At the HSE06 hybrid DFT level, BaEuF4 (P21/m) shows a theoretical lowest direct bandgap of 3.43 eV.